Simulation summary

the isolated neutral C–As diatomic system (lowest-energy electronic solution found, head-on encounter, energy as E$_{CM}$) was studied in scalar-relativistic CCSD(T) (remark: not checked against measurements), where its minimum approach distance at an energy of 1 eV equals 1.314 Å, its minimum approach distance at an energy of 3 eV equals 1.269 Å, its minimum approach distance at an energy of 10 eV equals 1.165 Å, its minimum approach distance at an energy of 30 eV equals 1.006 Å, its minimum approach distance at an energy of 100 eV equals 0.770 Å and its minimum approach distance at an energy of 300 eV equals 0.556 Å.
Within rev-vdW-DF2, (3-aminopropyl)triethoxysilane adsorbed on TiN(111), with a full layer of O in the places of the next N (molecularly adsorbed at 0.68 per nm²) (remark: not checked against measurements; an idealized termination; a bond of the surface opens) is found to have an adsorption energy (negative if bound) of -1.73 eV.
A surface O atom (bonded to H and Si, and to Al of the adsorbate; donating an H bond to O; 0.1 Å below the adsorbate-free surface's top heavy atom) beside intact adsorbed AlMe3 on a-SiO$_{2}$ functionalized with OH at 4.1 groups/nm² (θ = 0.69 nm⁻²) was studied in r2SCAN ΔSCF on r2SCAN+rVV10 geometries (remark: its lab check passed, but had no case like this; one small patch, and a learned potential made the glass; the surface is metastable, as it has a lower form; at best metastable, as a reacted form is lower), where its oxygen 1s ionisation energy referred to the adsorbate-free surface's vacuum level after calibration against a single measured line equals 538.74 eV, its ΔBE(O 1s) vs. the substrate peak equals 0.54 eV, its initial-state term of ΔE$_{B}$(O 1s) relative to the substrate line equals 0.33 eV and its core-hole screening contribution to the O 1s BE shift relative to the substrate signal equals 0.21 eV.
gaseous Y(OH)2 (name: dihydroxoyttrium) was studied in ωB97M-V without VV10//ωB97X-D3(BJ), where its electric dipole moment equals 0.33 D.